- triclinic CaMg3Ta2N6 [P1]: r2SCAN lowest zone-centre optic mode frequency (negative when imaginary) 135.5 1/cm, ⟨ε_∞⟩ 4.935, isotropically averaged refractive index n(λ → ∞) 2.221
- rhombohedral Pb3HgSe2Te2 [R-3m]: PET-OMAD-S (machine-learned potential) atomic volume 29 Å³ per atom
- rhombohedral Cs2RbMg3H9 [R-3m]: PBEsol orientationally averaged effective hole mass (harmonic average) 1.026 m0, G_VRH 19.96 GPa, Young's modulus (Voigt–Reuss–Hill average) 47.49 GPa, C11 51.97 GPa, C12 15.04 GPa, C13 5.78 GPa
- trigonal SnGe2STe2 [P3m1], pressure: 4 GPa: r2SCAN (remark: without LO-TO splitting) highest optical phonon frequency at Γ 224 1/cm